According to r²SCAN, orthorhombic FeSiB (Pnnm, No. 58) has a mass density of 4.83 g/cm3, an energy relative to competing phases of 276 meV per atom, an E_coh of 5.13 eV/atom and a Fermi-level density of states of 0.08 per eV per atom.
At the r2SCAN+U level, orthorhombic TiV2O4 (Imma, No. 74) shows a modulus of rigidity of 60 GPa and an E of 164 GPa.
According to r2SCAN+U, the (12-32) surface of In3CrF6 (R-3) has a surface energy σ of 0.2 J m-2.
At the r²SCAN level, Mn6SiB2 (Immm) shows a net magnetic moment μ of 0.0 μ_B/atom.
At the r²SCAN level, a (10-11) slab of rhombohedral ThSc2 (R-3m, No. 166) shows an E_vac − EF of 3.4 eV.
At the r²SCAN level, ErNiSi (Pnma) (remark: 4f moments left out) shows a net magnetic moment μ of 0.0 μ_B/atom.
At the r²SCAN level, Ti4MoC4 (I4/m) shows a bulk modulus of 230 GPa.
According to PBEsol+DMFT at 600 K with a fixed double counting, orthorhombic Ti3ZnN (Cmcm, No. 63) has a magnetic-ion character at the poorer band edge in DMFT, set to 0 if gapless or if a wide band determines the gap of 0.00 %.